DFT results

[optB88-vdW] AsAuSn (C2, #5), (100) facet, 16.7 Å film: calculated electronic band gap = 0.00 eV
[HSE06 hybrid DFT] IrNi2Sb6 (P-31m): calculated electronic band gap = 0.00 eV
[HSE06+D3] AuNbS3 (P21/m, #11), free-standing 2D crystal, 1 layer: calculated electronic band gap = 0.83 eV
[r2SCAN meta-GGA] GeIrLa (P213, #198), (001) facet, 9.7 Å film: calculated electronic band gap = 0.00 eV; vs experimental value: bulk GeIrLa (tI12 (LaPtSi), I41md): band gap 0 eV (a metal, no gap)
[HSE06 hybrid DFT] WTiSiC3 (P3m1), (11-20) surface, 7.9 Å film: calculated electronic band gap = 0.00 eV
[r2SCAN+D3(BJ)] RhTi3Zn2 (P4mm, #99), (110) facet, 8.8 Å film: calculated electronic band gap = 0.00 eV
[r2SCAN meta-GGA] AsMo3 (Pm-3n, #223): calculated electronic band gap = 0.00 eV
[HSE06 hybrid DFT] Al4InSb5 (Imm2, #44): calculated electronic band gap = 1.63 eV